Simulation summary

We ran hybrid DFT (HSE06) on boron replacing a dangling-bond carbon atom back-bonded to three silicon atoms close to the interface of SiO2 with the polar surfaces of 4H-SiC (0.9 Å into the 4H-SiC from its (000-1) carbon-face interface with SiO2 (interface 2)) (remark: one site in one model) and found that its net spin moment (charge state -1) is 1 μB, its length of the B atom's shortest bond, to Si (charge state -1) is 1.895 Å, its intrinsic atomic orbital (IAO) charge of the B atom (charge state -1) is -0.93 e and its largest Hirshfeld spin of one atom, on B (charge state -1) is 0.49 μB. We ran hybrid DFT (HSE06) on H_i near the a-SiO2/a-InGaZnO4 interface (on the a-SiO2 side, 0.3 Å from interface 2, bonds: 1 O at charge +1, 1 In and 1 Zn at charge -1) (remark: one site in one model; the H stays a proton, with its electrons on the stack's own atoms; a charge may be bound only by the small cell) and found that its net spin moment (charge state 0) is 1 μB, its length of the H atom's shortest bond, to O (charge state 0) is 0.977 Å, its intrinsic atomic orbital (IAO) charge of the H atom (charge state 0) is 0.36 e and its largest Hirshfeld spin of one atom, on In (charge state 0) is 0.30 μB. When a Si dangling bond (backed by two Si and one O) near the interface of SiO2 on Si(001) under 1.5% biaxial compression (in the silicon, 0.8 Å away from interface 2) is calculated with hybrid DFT (HSE06) (remark: one site in one model), the net spin moment (charge state +1) is 0.00 μB, the length of the Si atom's shortest bond, to O (charge state +1) is 1.59 Å and the intrinsic atomic orbital (IAO) charge of the Si atom (charge state +1) is 0.90 e.